Simulation summary

Lu1 O1 P1 Zn1 (R-3m, No. 166) by optB86b-vdW => theoretical Eg^dir 1.030 eV
Ba2 N1 Sb1 Sr1 (P4/mmm, No. 123) by HISS+SOC => theoretical Eg^dir 0.589 eV, hole effective mass (harmonic mean over directions) 0.279 mₑ
ordered In0.75Ga0.25Se0.75S0.25 (Cm, No. 8) by DFT-LDA => theoretical Eg^dir 0.372 eV
TlCdRhCl6 (P312), -0.5% biaxial strain in the (10-10) plane by HISS+SOC => theoretical Eg^dir 4.002 eV, E(ε) − E(0) 0.139 meV per atom, mean in-plane normal stress in the tension-positive convention -0.154 GPa